First-principles data

Crystal, Space group, Case, Functional, Remark, Result, observed
monoclinic Ba4Cu2O7, #14, -, Boltzmann equation in r2SCAN+U, -, "share of the lattice thermal conductivity that is tunnelling between modes at 300 K by the Boltzmann equation in r2SCAN+U 6.54 %; ratio of the best direction's lattice thermal conductivity to the worst's at 300 K by the Boltzmann equation in r2SCAN+U 1.03; lattice thermal conductivity in its worst direction at 300 K by the Boltzmann equation in r2SCAN+U 3.82 W/(m K); mean width of the phonons, as a share of their frequency, in r2SCAN+U at 300 K 2.8 %; mean lattice thermal conductivity in r2SCAN+U at 300 K 3.88 W/(m K)", -
tetragonal Mg2FeIr5B2, #127, -, r2SCAN, -, largest atomic moment 3.26 μB; magnetisation 0.00 T; size of the spin polarisation at Fermi level 0.00 %; lead of parallel spins over the best other order -26 meV per magnetic atom, -
CuAu-ordered silver indium selenide, -, -, HSE06, -, formation energy -0.5 eV per atom, AgInSe2 (I-42d): formation enthalpy -0.6265 eV/atom
cubic HfRe, #221, (221)-oriented surface, r2SCAN, -, surface energy 2.9 J/m², -
orthorhombic Nb7B4C4, #71, -, "phonons alone in r2SCAN, at 300 K", -, mean free path of electrons at 300 K in r2SCAN 9.7 nm, -
La3ScO6, Ia-3, temperature: 300, r2SCAN, -, lattice thermal conductivity along c at 300 K by the Boltzmann equation in r2SCAN 2.63 W/(m K), -
monoclinic zirconium triselenide, #11, -, "a thermal average over PBEsol's bands (fitted to HSE06's, with spin-orbit coupling)", -, holes' conductivity mass on HSE06's bands 0.596 mₑ, -
Mn3OF5, Cmmm, temperature: 300, Boltzmann equation in r2SCAN, without scattering by spins, mean lattice thermal conductivity in r2SCAN at 300 K 5.36 W/(m K); lattice thermal conductivity in its worst direction at 300 K by the Boltzmann equation in r2SCAN 4.38 W/(m K); ratio of the best direction's lattice thermal conductivity to the worst's at 300 K by the Boltzmann equation in r2SCAN 1.61, -